Crystal & Space group & System & Functional & Mean distance to the nearest neighbour [Å] & Distance between the film's outermost nuclei [Å] & Shortest distance between two atoms [Å] \\
\hline
(101)-oriented SrCa$_{2}$Ga$_{2}$ surface & P4/mbm & 7.7 Å thick & PBEsol & 2.871 & 6.825 & 2.479 \\